Sc11Mg4Hf5As20 in I4/m was studied in r2SCAN, where its magnetic moment equals 0.0 μB/atom. BaCu10MnSb4S13 in Fmm2 was studied in r2SCAN (remark: the magnetic order is undecided), where its magnetic moment equals 0.2 μB/atom. MgAgAs-type ScAuSn was studied in r²SCANh, where its magnetic moment equals 0.0 μB/atom. KCdP in P63/mmc was studied in r2SCAN, where its magnetic moment equals 0.0 μB/atom.